HISS gives a regular Ga atom (as a self-trapping site) near the interface of amorphous Al2O3 on amorphous InGa3Zn2O8 (1.1 Å from interface 1 in a-InGa3Zn2O8, coordinated by 4 O) (remark: one site in one model; shallow levels aren't counted) a q for E_VBM ≤ EF ≤ E_CBM in a-InGa3Zn2O8 of 0.00 e.